hydroxylated α-cristobalite SiO2(101) (single silanols, 4.9 OH/nm²), C atom (in C6H19HfN4; bonded to 3 H and C; one of 2 alike) of the adsorbed product of the step O-Hf(NEtMe)3* + N2H4 → O-Hf(NEtMe)2(NHNH2)* + HNEtMe (earlier: Hf(NEtMe)4 binds at O-H and loses NEtMe as HNEtMe), coverage 0.61 per nm²
functional: r2SCAN+rVV10
remark: the product may have lower forms
C–H bond length: 1.09 Å
d_C-C: 1.53 Å
perpendicular height above the outermost heavy atom of the adsorbate-free substrate: 1.9 Å